Calculated properties

r²SCAN gives TiRuIr<sub>2</sub>Si<sub>5</sub> [#156] an E<sub>f</sub> of -0.58 eV/atom.

GFN1-xTB (tight binding) gives a two-dimensional (2D) nanosheet of TiS<sub>2</sub> (isotropic in-plane strain of +1%) an E(ε) − E(0) of 1.337 meV per atom and an avg. in-plane σ<sub>2D</sub> (tension > 0) of 0.558 N/m.

PBEsol gives MgHfPtZn [#111] a DOS near E<sub>F</sub> (about ±0.4 eV) of 0.390 states/eV per atom and a frequency of the highest optical mode at Γ in the computed cell of 284.8 cm-1.

PBEsol gives Fe8Pt6CoPd [P-1] (at 5 GPa) an atomic volume of 12.8 Å^3/atom.

r²SCAN+rVV10 predicts that ZrTiV<sub>3</sub>Ni [#160] (in the unit cell of ZrTiV<sub>3</sub>Ir) has a DOS near E<sub>F</sub> (about ±0.2 eV) of 1.000 states/eV per atom.

PBEsol predicts that CsRbLi<sub>2</sub>Te<sub>2</sub> [#99] (remark: without LO-TO splitting) has a highest-frequency Γ mode without LO–TO splitting of 314 cm-1.

PET-OMat-S (machine-learned potential) gives VRe<sub>7</sub> [#123] a lowest optical phonon frequency at Γ (imaginary shown as negative) of -91.42 cm-1.

r²SCAN predicts that CsKInBi [#160] (2 GPa) has an orientationally averaged effective hole mass (harmonic average) of 0.651 m_e.